DFT results

* gas-phase dissociative ionization e⁻ + Mo(tBu)F5 → Mo(tBu)F4 + F⁺ + 2 e⁻: r2SCAN-D4//ωB97X-D3(BJ) (remark: not checked against measurements) thermodynamic threshold energy at 0 K 21.28 eV